Calculated properties

- CrAl18Y9Ca3SiO48 (P1, No. 1): r2SCAN+U with independent particles and r2SCAN+U's gap, where absorption reaches 1 per μm photon energy at which absorption reaches 1 per μm 0.89 eV